DFT results

According to PBE+D3, Ba$_3$SrS$_4$ in Pm$\bar{3}$m, #221 (remark: doubtful) has an energy relative to the composition-weighted average of SrS and BaS in their Fm$\bar{3}$m forms of -68.53 meV/atom.